First-principles data

crystal  case  functional  remark  photon energy at which the O K-edge absorption cross section first reaches 0.25 Mb [eV]  spectral centroid Ec of the oxygen K-edge absorption in the range 528 to 548 eV [eV]  O K-edge NEXAFS peak position (1st of 5) [eV]  position of the 2nd of 5 oxygen K-edge absorption peaks [eV]  E_peak (O K-edge absorption, peak 3 of 5) [eV]  position of the 4th of 5 absorption peaks at the O K edge [eV]
amorphous InGaZnO4 of low density (5.53 g/cm³)  O atom (neighbours Zn at 1.84 Å (which has 4 O), Zn at 1.87 Å (4 O), In at 2.11 Å (5 O)), defect-free, quenched sample 3, 1 eV broadening, energy scale calibrated to ZnO's measured peak  r²SCAN with half a core hole  such values missed their lab check; a learned potential made the glass  531.44  538.89  533.5  536.7  538.6  544.2